Calculated properties

beryllium peroxide (Pa-3, no. 205) by LDA → average electron effective mass 1.69 m_e
In2Al2P3Sb (Amm2) by r2SCAN → average electron effective mass 0.16 m_e
LuScV2O8 (I-4m2, no. 119) by AM05 → average electron effective mass 1.08 m_e
Li5PSe (P4/mmm) by r2SCAN → average electron effective mass 0.45 m_e
Li3YSc2S3Te3 (P31m, no. 157) by HLE16 (remark: doubtful) → average electron effective mass 2.93 m_e
LiNbOsSn (F-43m) by r2SCAN → average electron effective mass 0.38 m_e
La2ScInO6 (R-3, no. 148) by PBEsol → average electron effective mass 2.79 m_e
Na2CuPS4 (I-4, no. 82) by PBEsol (remark: doubtful) → average electron effective mass 0.31 m_e
Ba2CaAl2As4 (C2/m, no. 12) by r2SCAN → average electron effective mass 0.31 m_e
Rb2ThPbS4 (P2/m) by PBEsol → average electron effective mass 0.82 m_e
SrHgAsH (P3m1, no. 156) by LDA → average electron effective mass 0.91 m_e
Na3Tl2InO6 (C2/m, no. 12) by r²SCAN+D3(BJ)-ATM → average electron effective mass 0.27 m_e
GdCuO2 (P6_3/mmc, no. 194) by r2SCAN → average electron effective mass 0.69 m_e
BaWS4 (I4_1/a, no. 88) by rMS-RPBEl → average electron effective mass 1.07 m_e
ordered Cs0.5Rb0.5AuF4 (Imm2, no. 44) by PBEsol (remark: doubtful) → average electron effective mass 2.70 m_e
Sr2BiTaO6 (Fm-3m, no. 225) by r2SCAN → average electron effective mass 0.64 m_e